Computed values

[HSE06 ΔSCF on r2SCAN+rVV10 geometries] In2O3(111) (bixbyite, hydroxylated, bridging OH: 3.4 nm⁻²), F atom (in F5Mo; bonded to Mo, and to In of the surface) of reacted MoF6 (split into F5MoO (with O from the slab, on In) and F (on In)), coverage 0.56 per nm² (remark: its lab check passed, but had no case like this; other products may be lower): E_B(F 1s) (adsorbate-free surface E_vac = 0, calibrated to one experimental line) = 689.24 eV
[r2SCAN ΔSCF on r2SCAN+rVV10 geometries] hydroxylated (-111) face of monoclinic-phase ZrO2 bearing 4.5 bridging OH groups per square nanometer, F atom (bonded to B) of intact adsorbed BF3, coverage 0.75 per nm² (remark: its lab check passed, but had no case like this; a bond of the surface opens): E_B(F 1s) (adsorbate-free surface E_vac = 0, calibrated to one experimental line) = 691.31 eV
[PBEsol ΔSCF on r2SCAN+rVV10 geometries] fluorinated monoclinic HfO2(-111), with 18.3 F per nm², surface F atom (bonded to Hf; 0.5 Å below the adsorbate-free surface's top heavy atom) beside intact adsorbed SiH2(NHtBu)2, coverage 0.76 per nm² (remark: its lab check passed, but had no case like this; the surface is metastable, as it has a lower form; a bond of the surface opens): E_B(F 1s) (adsorbate-free surface E_vac = 0, calibrated to one experimental line) = 691.06 eV
[PBEsol ΔSCF on HSE06 geometries] SiO2 on Si0.75Ge0.25(110) strained to Si, added F atom (bonded to 1 Si at 1.60 Å; 0.5 Å into the amorphous SiO2 from the interface) at a Si dangling bond (backed by three Si, a centre of the Pb family) with added F (charge 0; 0.1 Å into the Si0.75Ge0.25 from the interface) in a stack (remark: atoms' shifts narrowly missed their lab check; one small model of the interface): fluorine 1s core-electron binding energy (ref. Si0.75Ge0.25 VBM, single-line experimental calibration) = 685.16 eV
[PBEsol ΔSCF on r2SCAN+rVV10 geometries] GaN(0001), with NH2 on three in four of the top Ga atoms and NH3 on the rest, F atom (in C5HF6O2, which has no bond to the surface; bonded to C; one of 6 alike) of reacted hexafluoroacetylacetone (enol) (split into C5HF6O2 (with no bond to the surface) and H (on N)), coverage 0.95 per nm² (remark: its lab check passed, but had no case like this; the slab has an unscreened polarization field; the slab's own field lowers the top's lines by roughly 0.2 eV against the substrate's; other products may be lower): E_B(F 1s) (adsorbate-free surface E_vac = 0, calibrated to one experimental line) = 692.06 eV